Computed values

- rhombohedral W3Mo3Al2(10-10) surface in R32, rhombohedral, thickness t = 10.1 Å: HISS density of states within about 0.2 eV of the Fermi level 0.407 states/eV per atom
- trigonal TiWCo8Al2 in P3m1, trigonal, neutral point defect V_Co (site 1 of 4), 36 atoms per supercell: r2SCAN (remark: doubtful: the result may have an error that comes from the set-up or the analysis) mean outward shift of the defect site's first shell of neighbours -0.190 Å
- orthorhombic Ti2Ta2N3 in Fmmm, orthorhombic: SCAN+rVV10 density of states within about 0.4 eV of the Fermi level 0.445 states/eV per atom
- tetragonal Mg2TaPd9 in P4/mmm, tetragonal, neutral point defect V_Pd (site 2 of 4), 24 atoms per supercell: r2SCAN+SOC density of states within about 0.4 eV of the Fermi level 0.572 states/eV per atom
- PdCuSn in I4/mmm, (001) surface, 13.5 Å film: r2SCAN mean distance to the nearest neighbour 2.665 Å, distance between the film's outermost nuclei 11.05 Å, shortest distance between two atoms 2.623 Å
- tetragonal Mn8Si in I4/mmm, tetragonal: SevenNet-l3i5 (machine-learned potential) elastic constant C44 134.6 GPa, Poisson's ratio (Hill average) 0.345, longitudinal speed of sound in a polycrystal 6.144 km/s, transverse speed of sound in a polycrystal 2.991 km/s, elastic Debye temperature 450.2 K
- orthorhombic Ca3Zn(1 0 0) surface in Pnma, orthorhombic, thickness t = 11.8 Å: HSE06 density of states within about 0.2 eV of the Fermi level 0.823 states/eV per atom
- hexagonal TaAs (tantalum arsenide) in P63/mmc, hexagonal, (11-20) surface plane, thickness t = 10.0 Å: r2SCAN+D3(BJ)-ATM density of states within about 0.2 eV of the Fermi level 0.373 states/eV per atom
- orthorhombic CdHg2STe2 in Imm2, orthorhombic, point defect Au_Hg (next to 4 Te), substituted fraction x = 1/10: PET-OMat-S (machine-learned potential) substitution energy 0.38 eV
- triclinic K2PbO2 (potassium plumbite) in P-1, triclinic: HSE06 theoretical widest gap near the Fermi level 2.716 eV, theoretical gap between filled and empty levels 2.716 eV
- KAs4O6Br in P6/mmm, Sn substituting for As, 1 in 12: DD-RSH-CAM (remark: doubtful) theoretical widest gap near the Fermi level 2.449 eV
- trigonal CsInVCl6 in P312, trigonal: PBEsol (remark: not the ground state) theoretical band gap 0.43 eV
- orthorhombic MnRe3Au4Ga8 in Fmm2, orthorhombic: r2SCAN density of states within about 0.4 eV of the Fermi level 0.420 states/eV per atom, spin polarisation near the Fermi level -8.40 %, largest spin moment on one atom 3.720 μB
- orthorhombic ZnGa2SnN4 in Pmm2, orthorhombic: PBEsol volume 12.4 Å³ per atom
- hexagonal Ti4SiC2Sb(11-20) surface in P-6m2, hexagonal, thickness t = 4.7 Å: HSE06 density of states within about 0.2 eV of the Fermi level 0.395 states/eV per atom
- Ti3TaC in C2/m, O substituting for C, 1 in 6: r2SCAN+rVV10 density of states within about 0.4 eV of the Fermi level 0.863 states/eV per atom